Simulation summary

1. CuWTi (space group P3m1): r2SCAN density of states within about 0.4 eV of the Fermi level 0.978 states/eV per atom
2. Sn2Ge3 (space group Cm), In_Ge center (site 6 of 6), 1 of 18 replaced: LDA density of states within about 0.4 eV of the Fermi level 0.133 states/eV per atom
3. Mo2TiSiC4 (space group P3m1), Ta_Mo center (site 4 of 4), 25% Ta-doped: r2SCAN density of states within about 0.4 eV of the Fermi level 0.452 states/eV per atom
4. B5N3As2 (space group R3m), Sn_As center (site 2 of 2), 25% Sn-doped: GFN1-xTB (tight binding) density of states within about 0.4 eV of the Fermi level 0.150 states/eV per atom